gaseous Ta(iBu)F4 by PBE0-D3(BJ) -> Ta-C internuclear separation (center-ligand) 2.122 Å, shortest Ta-F distance, centre to ligand 1.851 Å, longest Ta-F bond length, centre to ligand 1.878 Å, q(Ta) of the central atom, IAO 2.08 e, QTAIM atomic charge q(Ta) at the central atom 3.01 e
gas-phase ligand-exchange reaction Ta(CH3)3Cl2 + Si2H6 → TaH(CH3)2Cl2 + CH3SiH2SiH3 by ωB97X-D3(BJ) -> first reactant's reacting Ta–C bond length 2.14 Å, Mayer's bond order for the reacting tantalum-carbon bond in the first-listed reactant 1.10, q_Hirshfeld(Ta) in the first reactant 0.68 e, length of the reacting Si–H bond in the second reactant 1.49 Å, Mayer bond order of the reacting Si-H bond in the second reactant 0.95, net atomic charge of the reacting Si in reactant 2 by Hirshfeld partitioning 0.2 e
gaseous Ta(iPr)Cl4, name: tetrachloro(isopropyl)tantalum by ωB97X-D3(BJ) -> centre-to-ligand Ta–C distance 2.134 Å, shortest Ta–Cl bond length (central atom to ligand) 2.273 Å, maximum centre-to-ligand Ta–Cl distance 2.323 Å, narrowest C–Ta–Cl angle 88 degrees, maximum C-Ta-Cl angle 119 degrees, smallest Cl–Ta–Cl bond angle 89 degrees
the gas-phase ligand exchange TaBr5 + Al(CH3)3 → Ta(CH3)Br4 + Al(CH3)2Br by ωB97X-D3(BJ) -> length of the newly formed Ta–C bond in the first product 2.13 Å, first-product Mayer bond order for the newly created Ta–C bond 1.13, q_Ta (Hirshfeld, product 1) 0.54 e, Al–Br internuclear separation for the new bond in the second-listed product 2.27 Å, Al–Br Mayer bond order in the second product (new bond) 1.12, Hirshfeld partial charge q(Al) in the second product 0.55 e
the reactant complex of the gas-phase ligand exchange Ta(CH3)3Cl2 + Si2H6 → TaH(CH3)2Cl2 + CH3SiH2SiH3, singlet by ωB97X-D3(BJ) -> r_Ta–C (bond cleaved in the reaction) 2.14 Å, Mayer bond order for the tantalum–carbon bond that undergoes cleavage in the reaction 1.10, r_Si–H (bond cleaved in the reaction) 1.49 Å, Mayer bond order for the silicon–hydrogen bond that undergoes cleavage in the reaction 0.91, Ta–H distance (bond formed in the reaction) 3.16 Å, tantalum-hydrogen bond order from Mayer analysis for the bond that the reaction forms 0.04
gaseous Ta(nBu)Cl4 by PBE0-D3(BJ) -> Ta-C internuclear separation (center-ligand) 2.134 Å, shortest Ta-Cl distance, centre to ligand 2.266 Å, longest Ta-Cl bond length, centre to ligand 2.314 Å, q(Ta) of the central atom, IAO 1.35 e, QTAIM atomic charge q(Ta) at the central atom 2.52 e
the gas-phase ligand exchange TaCl5 + Zn(C2H5)2 → Ta(C2H5)Cl4 + Zn(C2H5)Cl by ωB97X-D3(BJ) -> length of the newly formed Ta–C bond in the first product 2.13 Å, first-product Mayer bond order for the newly created Ta–C bond 1.06, q_Ta (Hirshfeld, product 1) 0.62 e, Zn–Cl internuclear separation for the new bond in the second-listed product 2.11 Å, Zn–Cl Mayer bond order in the second product (new bond) 1.02, Hirshfeld partial charge q(Zn) in the second product 0.50 e
gaseous TaMe2⁻, triplet, anion of: dimethyltantalum by ωB97X-D3(BJ) (remark: a ground state's spin is unsure) -> centre-to-ligand Ta–C distance 2.184 Å, C–Ta–C interatomic angle 143 degrees
gaseous Ta(vinyl)F4⁺, doublet, cation of: tetrafluoro(vinyl)tantalum by ωB97X-D3(BJ) -> centre-to-ligand Ta–C distance 2.412 Å, centre-to-ligand Ta–F distance 1.824 Å, narrowest C–Ta–F angle 81 degrees, maximum C-Ta-F angle 176 degrees, smallest F–Ta–F bond angle 96 degrees, largest F–Ta–F bond angle 120 degrees
gaseous Ta(tBu)Cl4, name: (tert-butyl)tetrachlorotantalum by ωB97X-D3(BJ) -> centre-to-ligand Ta–C distance 2.131 Å, shortest Ta–Cl bond length (central atom to ligand) 2.302 Å, maximum centre-to-ligand Ta–Cl distance 2.320 Å, narrowest C–Ta–Cl angle 96 degrees, maximum C-Ta-Cl angle 110 degrees, smallest Cl–Ta–Cl bond angle 87 degrees
gaseous TaMeCl2⁺, doublet, cation of: dichloro(methyl)tantalum by ωB97X-D3(BJ) -> distance between the tantalum and carbon atoms 2.055 Å, centre-to-ligand Ta–Cl distance 2.209 Å, carbon–tantalum–chlorine angle 114 degrees, Cl–Ta–Cl interatomic angle 122 degrees
gaseous Ta(CF3)F4 by PBE0-D3(BJ) -> Ta-C internuclear separation (center-ligand) 2.198 Å, shortest Ta-F distance, centre to ligand 1.836 Å, longest Ta-F bond length, centre to ligand 1.862 Å, q(Ta) of the central atom, IAO 2.07 e, QTAIM atomic charge q(Ta) at the central atom 3.08 e
gaseous TaEt2 by PBE0-D3(BJ) -> Ta-C internuclear separation (center-ligand) 2.020 Å, q(Ta) of the central atom, IAO 0.50 e, QTAIM atomic charge q(Ta) at the central atom 1.01 e